Task: estimate the r2SCAN+D3(BJ) result for ZrS2 (zirconium disulphide) in R-3m, #166.
Answer: volume per atom 23.2 Å^3/atom

Task: estimate the DFT-r2SCAN result for Co5 Ni4 in I4/mmm, #139 (+2.25% shear strain between [001] and [110]).
Answer: magnetization M 1.29 Bohr magnetons per atom

Q: What does optB88-vdW give for LiGaO2 in R-3m?
A: The CBM effective mass is 0.32 m_0.

Q: What does DFT-HSE06 give for Zn5Se4Te in R3m?
A: The theoretical smallest valence-to-conduction band gap at the same k-point is 1.480 eV.

Q: What does HSE12s give for Au2CdSiTe4 in I-42m?
A: The theoretical smallest valence-to-conduction band gap at the same k-point is 0.458 eV and the orientationally averaged effective hole mass (harmonic average) is 0.119 m_0.

Q: What does DFT-r2SCAN give for NiVO4 in P2/c (-2.25% uniaxial strain along [010])?
A: The DOS within ~0.4 eV of EF is 0.271 states/eV per atom, the spin polarization near the Fermi level is 80.82 %, the largest atomic spin magnetic moment is 0.896 μB, the E_strained − E_unstrained is 3.248 meV/atom and the σ_uniaxial (tensile > 0) is -5.260 GPa.

Task: estimate the OFR2 result for Hf1 Po1 in F-43m, #216.
Answer: E_form 0.65 eV/atom

In experiments on unstrained CoGe2 (phase not stated), the band gap is 0 eV (metallic, no gap).
Task: estimate the DFT-HSE06 result for CoGe2 (cobalt digermanide) in P4_2/mnm, #136 (+2% biaxial strain in the (001) plane).
Answer: theoretical bandgap energy 0.00 eV